[DFT (r2SCAN)] Ni9Sn2Sb [I4/mmm, no. 139], neutral Ni vacancy (site 2 of 4), 48-atom cell: avg. 1NN radial relaxation around the defect (+ outward, − inward) = -0.018 Å, largest displacement magnitude among host-lattice atoms = 0.121 Å
[DFT (r2SCAN)] Sr2Pd3AuGa4 [P-4m2, no. 115], neutral Ga vacancy (site 3 of 3), 30-atom cell: avg. 1NN radial relaxation around the defect (+ outward, − inward) = -0.050 Å, largest displacement magnitude among host-lattice atoms = 0.473 Å